First-principles data

DFT (r2SCAN) gives YSnF7 (P21) a hull distance of 8 meV per atom, a cohesion energy of 5.01 eV/atom, a theoretical density of 4.21 g/cc and an energy of formation including the spin-orbit interaction of -3.507 eV/atom.